An O atom (bonded to 2 Ga and 1 Zn; 2.48 Å from the defect) at an O vacancy holding two H (charge 0; as two H on metals; the missing O was bonded to 1 In, 1 Ga and 2 Zn; nearest metals Ga at 1.8 Å, Zn at 2.0 Å, In at 2.2 Å, Zn at 2.3 Å and In at 3.6 Å) in InGaZnO4 (amorphous, quench rate = 270 K/ps) was studied in LAK on r2SCAN geometries (remark: such values missed their lab check; a learned potential made the glass), where its quadrupole coupling C_Q of ¹⁷O equals 5.79 MHz.